HSE06 gives Pb3Mg3SSe5 (P3m1) an atomic volume of 24.3 Å^3/atom. WC predicts that SrRu2Pb2 (I4/mmm) (on the lattice of SrRu2Ge2) has a density of electronic states g(E) within roughly 0.2 eV on either side of the Fermi level of 0.567 states/eV per atom. SG4 predicts that NiP (Cmcm) has a computed band gap of 0.00 eV. HSE06 predicts that Mg2RuFeO6 (R3) (R3 order with 54% unlike pairs) (remark: doubtful: it includes the strain energy of another functional's geometry) has an E_rel (reference: R3 ordering, 100% unlike pairs) of -155.2 meV per atom. PET-MAD-S 1.6 (machine-learned potential) gives FrK2Cu3Sb2 (R-3m) (remark: without LO-TO splitting) a highest optical phonon frequency at Γ of 250 cm⁻¹. LAK gives CH7N7O4 (Pc) (at 1 GPa) a computed lowest direct bandgap of 2.578 eV. PET-OMat-S (machine-learned potential) predicts that ordered Sn0.125Ge0.5625Si0.3125 (R3m) has a compression modulus of 60 GPa. PBEsol predicts that Sc4Zr2Al2SiC (I4/mmm) (-1.2% uniaxial strain along [100]) has a density of electronic states g(E) within roughly 0.2 eV on either side of the Fermi level of 0.469 states/eV per atom, an energy difference ΔE with respect to the unstrained lattice of 1.122 meV per atom and a uniaxial normal stress (compression negative) of -1.425 GPa. AM05 predicts that AgSbSn (R-3m) (remark: doubtful) has a density of electronic states g(E) within roughly 0.2 eV on either side of the Fermi level of 0.290 states/eV per atom. HSE06 gives HgZn3Se2Te2 (Pmm2) a computed band gap of 1.26 eV. SevenNet-0 (machine-learned potential) gives Pu4LuCo3 (I4/mcm) (remark: doubtful: it relaxed to a cell whose proportions differ from the given one's by over 8%) an E_f of 0.06 eV atom⁻¹. PET-OMat-S (machine-learned potential) predicts that Ca2CuGe2 (C2/m) (-0.5% uniaxial strain along [100]) has an energy difference ΔE with respect to the unstrained lattice of 0.134 meV per atom and a uniaxial normal stress (compression negative) of -0.394 GPa.